DFT results

When the gas-phase protolysis WF6 + HCOOH → W(HCOO)F5 + HF is calculated with r²SCAN-D4//ωB97X-D3(BJ) (remark: the same calculation in ωB97M-V missed its lab check on transition metals' reaction enthalpies), the H(products) − H(reactants) at 298 K is 52.2 kJ mol⁻¹.
We ran RPBE ΔSCF on r²SCAN+rVV10 geometries on a C atom (bonded to 3 H and C; C-C 1.53 Å) of gaseous pentamethylcyclopentadiene (C5Me5H) (isolated molecule) and found that its C 1s photoelectron peak position on a vacuum-referenced binding-energy scale calibrated with one experimental line is 290.22 eV and its C 1s binding energy shift relative to C bonded to 4 H in gas-phase CH₄ is -0.62 eV.
We ran rev-vdW-DF2 on r²SCAN+rVV10 geometries on one NH3 molecule in amorphous SiO2 (at one cell's bottleneck, in a ring of 9 Si and 9 O atoms, centred 2.17 Å from the nearest atom of the undisturbed glass, closest contact H to O 2.05 Å) (remark: not checked against measurements; a learned potential made the glass) and found that its permeation barrier (highest point on the lowest-barrier path through the glass, relative to the free gas) is 0.23 eV and its ETS − E_min for diffusion (TS: highest point of the easiest path through the glass, min: lowest-energy site) is 0.76 eV.
We ran r2SCAN meta-GGA on Mg-Hf co-doped wurtzite AlN with 16.7% Mg and 16.7% Hf on the cation sites ((0001) film at +2% biaxial strain, one quasi-random Al32Mg8Hf8N48 cell, single domain) (remark: not checked against measurements) and found that its elastic stiffness C11 is 291 GPa, its elastic stiffness C12 is 121 GPa, its elastic stiffness C13 is 118 GPa, its elastic stiffness C33 is 181 GPa and its elastic stiffness C44 is 112 GPa.
We ran DD-PBE0 on HSE06 geometries on the N self-interstitial (Nᵢ) in beta-Si₃N₄ (charge +2, spin 1/2, about Cs symmetry, nucleus: Si with 4 N at 1.67 to 1.94 Å, 2.68 Å from the atom with the most spin) (remark: the isotropic part lacks core polarization) and found that its ²⁹Si a_iso is -37.5 MHz and its anisotropic ²⁹Si hyperfine constant b (A∥ = a + 2b) is -7.33 MHz.
When tetrakis(dimethylamido)hafnium adsorbed on a full inhibitor layer of 1,2-ethanedithiol (bound by ethanedithiol → C2H4* + 2 S* + H2; 2.0 per nm²) on bare W(110) (1.48 nm² cell) is calculated with transition-state theory on optB88-vdW//r²SCAN+rVV10 (remark: not checked against measurements; the inhibitors move aside, over an unknown barrier; with estimated vibrations), the Arrhenius Ea for molecular desorption at 250 °C is 1.19 eV, the log10(k_des/s⁻¹) for molecular desorption at 150 °C is 9.5 and the log10(k_des/s⁻¹) for molecular desorption at 250 °C is 12.2.
When a Hf atom (bonded to 4 N, and to 2 O of the surface) of intact adsorbed Hf(NMe2)4 on bare monoclinic HfO2(-111) (coverage 0.76 per nm²) is calculated with r²SCAN ΔSCF on r²SCAN+rVV10 geometries (remark: its lab check passed, but had no case like this; its calibration, in a metal, may not carry over; less sure for a transition metal in a compound), the Hf 4f7/2 XPS binding energy referred to the vacuum level of the surface before adsorption and calibrated to a single measured peak is 20.59 eV.
We ran r²SCAN+rVV10 on one H2O molecule in hydrogenated amorphous silicon, with 10% H (modelled as H12Si108) (at one cell's bottleneck, in a ring of 8 Si atoms, centred 1.77 Å from the nearest atom of the undisturbed glass, closest contact O to Si 1.91 Å) (remark: a learned potential made the glass; bonds of the glass change; for the intact gas, which may also react with the glass; a lower path may be missing) and found that its jump length across the barrier is 3.7 Å, its largest shift in position of a glass atom from before to after the hop is 1.6 Å, its migration energy Em for that individual jump from its shallower side, computed with coarser settings is 0.55 eV and its activation energy for that single hop out of the deeper well (coarser computational settings) is 2.01 eV.
We ran r²SCAN-D4//ωB97X-D3(BJ) on the gas-phase bond fission of PtCl₂(CO)₂ yielding PtCl(CO)₂ + Cl (remark: not checked against measurements) and found that its energy required to break the bond at T = 0 K is 3.37 eV.
When an O vacancy with added Cl near the interface of amorphous Al2O3 on bixbyite In2O3(001) (7.3 Å into the bixbyite In2O3 from interface 1) is calculated with HSE06 hybrid DFT (remark: one site in one model; shallow levels aren't counted), the most stable charge state from the valence-band maximum to the conduction-band minimum of bixbyite In₂O₃ is 1 e.
When 4H-SiC (space group P6₃mc) with 0.781% of the Si atoms replaced by B (3.8×10²⁰ cm⁻³) (periodic array of neutral dopants, site beside 4 C (hexagonal), at the undoped r2SCAN lattice, site symmetry 3m, no spin-orbit coupling) is calculated with LAK on r²SCAN geometries (remark: not checked against measurements; another form is close in energy, and other methods may prefer it), the hole–dopant scattering potential (rms matrix element × cell volume) for states 0.31 Å⁻¹ apart and 0.06 eV from the band edge is 100 eV Å³.
We ran r²SCAN+rVV10 on the reaction Si-CH3 + H2O → Si-OH + CH4 of one molecule with one Si-CH3 bond in porous OSG (SiCOH) with CH3/Si = 2/3 (Si₂₇C₁₈O₄₅H₅₄ cell) (at one 1.84 Å bond picked as typical, with the attacked Si bonded to 3 O and 1 C, and the leaving C to 3 H and 1 Si at angles of 111°, 111° and 112° to the bond) (remark: this method missed its lab check on reaction energies; the glass is a bond-switching model) and found that its reaction energy ΔE (from the isolated molecule and bare glass, byproduct released as gas, negative if favorable) is -1.20 eV.
We ran PBEsol on r²SCAN+rVV10 geometries on a (110)-oriented SrTiO₃/CaZrO₃ perovskite superlattice (1 and 1 cation planes in turn, stress-free, space group Ccc2, pseudocubic axes a ≤ b) (remark: not checked against measurements) and found that its average a-axis dynamical effective charge of strontium is 2.46 e, its avg. Sr Born effective charge (BEC, bb component) is 2.46 e, its average Born effective charge of Sr along the c axis is 2.60 e, its average a-axis dynamical effective charge of calcium is 2.49 e, its avg. Ca Born effective charge (BEC, bb component) is 2.49 e and its average Born effective charge of Ca along the c axis is 2.56 e.
When CH3OH adsorbed on Mo(321) is calculated with optB88-vdW//rev-vdW-DF2 (remark: the same calculation in rev-vdW-DF2 missed its lab check on binding energies), the adsorption free energy in the harmonic approximation at 200 °C and 10 Pa is 0.14 eV, the adsorption free energy in the harmonic approximation at 300 °C and 10 Pa is 0.38 eV and the adsorption free energy in the harmonic approximation at 400 °C and 10 Pa is 0.62 eV.
When the aqueous equilibrium [WO2(C2H4NO2)(OH)2]⁻ ⇌ [WO3(C2H4NO2)(OH)]²⁻ + H⁺ (ligand, in any protonation state: glycinate) is calculated with PBE0-D3(BJ)/SMD//B3LYP-D4 with 12 explicit outer waters (remark: the same calculation in ωB97M-V/SMD missed its lab check; the method's mean absolute error on like measurements is 2.2 log units), the acid dissociation constant (pKa) at 25 °C is 7.1.
We ran DFT-LDA on Ca-Si co-doped wurtzite AlN with 8.33% Ca and 8.33% Si on the cation sites ((0001) film at +3% biaxial strain, one quasi-random Al40Ca4Si4N48 cell) (remark: the same calculation in r2SCAN+rVV10 missed its lab check) and found that its k_t² is 18.3 %.